Computed values

Task: estimate the the study of a defect in HSE06 (with r²SCAN+rVV10's lattice and size correction) result for Ge-site Pd in In₂GeSe₄ in C2/m.
Answer: HSE06 defect acceptor level above the VBM 0.23 eV and HSE06-calculated depth ΔE of the deepest defect level from the closer of Ec and Ev 0.23 eV

Q: What does the study of a defect in HSE06 (with r²SCAN's lattice and size correction) give for Mn on In's site in In2S3 in I41/amd?
A: The HSE06 defect acceptor level above the VBM is 1.17 eV.